DFT results

Pca2_1 HfO₂:(La,Gd) with 3.12% La and 3.12% Gd on the cation sublattice and 1.56% charge-compensating V_O on the O sublattice (fully relaxed, one Hf₃₀LaGdO₆₃ special quasirandom structure (SQS), single-domain, x_1 along the long axis and x_3 along P, with P referenced to fluorite) was studied in r²SCAN+rVV10 (remark: not checked against measurements), where its piezoelectric constant e33 equals -1.52 C/m², its piezoelectric constant e31 equals -1.46 C/m², its piezoelectric constant e32 equals -1.60 C/m², its piezoelectric constant e15 equals -0.22 C/m² and its piezoelectric constant e24 equals 0.58 C/m². Within CCSD(T)//ωB97X-D3(BJ), the gas-phase dissociative electron attachment e⁻ + HfBr(NMe2) → HfBr⁻ + NMe2 (remark: not checked against measurements; the spin-orbit correction may lower a closed shell slightly too much) is found to have a thermochemical threshold energy at 0 K of 3.63 eV. Within scalar-relativistic r²SCAN, an isolated pair of neutral Mg and Cl atoms (lowest electronic state found, classical scattering by the repulsive part of the potential, Mg striking Cl at rest, by laboratory energy) (remark: not checked against measurements) is found to have a nuclear stopping cross section (at 169 eV) of 233 eV Å², a nuclear stopping cross section (at 506 eV) of 363 eV Å², a nuclear stopping cross section (at 1686 eV) of 558 eV Å² and a nuclear stopping cross section (at 5057 eV) of 671 eV Å². purple plague (AuAl₂) was studied in RPBE (remark: not checked against measurements), where its ballistic conductance per area (across the (001) plane) equals 0.729 ×10¹⁵ S/m², its ballistic conductance per area (across the (110) plane) equals 0.702 ×10¹⁵ S/m², its ballistic conductance per area (across the (111) plane) equals 0.743 ×10¹⁵ S/m² and its ballistic conductance per area (mean over all planes) equals 0.726 ×10¹⁵ S/m². Within r2SCAN, a substitutional C impurity at the O site neighboring a H interstitial defect (C_O–Hᵢ) in ordered Hf₀.₅Zr₀.₅O₂ (Pc) (polar orthorhombic phase, Hf and Zr in alternate (001) planes, charge +3, at a 3-fold site of O, C1 symmetry, atom: the defect's H, with 1 C, 1 Zr and 1 Hf as neighbours) (remark: the structure may be metastable in r2SCAN) is found to have an on-site force constant (stiffest axis, with all other atoms held) of 31.5 eV/Å², an on-site force constant (middle axis, with all other atoms held) of 6.64 eV/Å², an on-site force constant (softest axis, with all other atoms held) of 4.21 eV/Å² and a harmonic zero-point energy with H less that with D of 93 meV. Within DD-RSH-CAM, a substitutional Be impurity at the Sn site (Be_Sn) in rutile SnO₂ (remark: this charge state isn't settled) is found to have a distance from the Be atom to its nearest neighbour, O (charge +2) of 1.57 Å, a displacement of the Be atom from the lattice site (charge +2) of 0.84 Å, a distance from the Be atom to its nearest neighbour, O (charge +1) of 1.60 Å, a displacement of the Be atom from the lattice site (charge +1) of 0.82 Å, a distance from the Be atom to its nearest neighbour, O (charge -1) of 1.59 Å and a displacement of the Be atom from the lattice site (charge -1) of 0.97 Å. Within transition-state theory on r²SCAN-D4//PBE0-D3(BJ), the gas-phase reaction Ge(OMe)4 + H2O → Ge(OH)(OMe)3 + MeOH (remark: not checked against measurements; the barrier from the reactants' complex may be much higher) is found to have a log10 of the rate per molecule in s⁻¹ under 100 Pa of the co-reactant (200 °C) of -2.4, a log10 of the rate per molecule in s⁻¹ under 100 Pa of the co-reactant (300 °C) of -1.6 and a log10 of the rate per molecule in s⁻¹ under 100 Pa of the co-reactant (400 °C) of -1.0. Within RPBE//rev-vdW-DF2, cleavage of adsorbed cyclo[CH(SiCl₃)CHCHCHCH] into adsorbed cyclopentadienyl and adsorbed SiCl₃ on the mixed Co/Si-terminated CoSi(100) surface (remark: not checked against measurements) is found to have a reaction energy (each species adsorbed separately) of -0.80 eV.